Within DFT-r2SCAN, a zirconium-for-aluminum substitution adjacent to a carbon-for-oxygen substitution in alpha-Al2O3 in R-3c, #167 (charge -1, C1 symmetry, local vibrational mode: the 2nd highest of 2) (remark: its lab check passed, but had no case like this; may lie within the host's longitudinal optical band) is found to have a harm. freq. of 917 cm⁻¹ and a harmonic vibrational wavenumber after ¹²C → ¹³C isotopic substitution of the defect's C of 897 cm⁻¹. Within r²SCAN+rVV10, GaEt3 adsorbed on Si(100)-(2×1), with one F on each dimer atom (0.85 intact molecules per nm²) (remark: at best metastable, as a reacted form is lower in r2SCAN+rVV10) is found to have a shortest adsorbate–surface Ga–F distance of 2.42 Å and a largest change in Ga–C bond distance upon adsorption of 0.016 Å. Within LAK + Landauer transport, Cl substituting for Al at the Σ3 (111)[1-10] symmetric tilt grain boundary in CsCl-type NiAl (7.04 at/nm² of solute) (remark: the same calculation in r2SCAN missed its lab check on pure metals' clean boundaries; the solute changed the boundary's structure; the solute may have parted the grains; may not be converged) is found to have an added area-specific resistance vs. the undoped boundary of 5.89 fΩ m², a RA of 6.61 fΩ m², a mean electron reflection probability of 87.7 % and a Landauer conductance per unit cross-sectional area of 0.1327 ×10¹⁵ S/m². Within r²SCAN + harmonic transition-state theory, one oxygen atom introduced into the amorphous Ti42Si8N50 structure (neglecting quantum-mechanical tunneling, mean for the set of cells) (remark: not checked against measurements; a saddle's energy may be too low, if the glass itself settled; for H in metallic glasses such barriers are mostly above the measured ones; a learned potential made the glass; may be off by several orders of magnitude) is found to have a base-10 logarithm of the diffusivity in m²/s at 25 °C of -53.9, a base-10 logarithm of the diffusivity in m²/s at 100 °C of -44.4 and a base-10 logarithm of the diffusivity in m²/s at 400 °C of -27.5.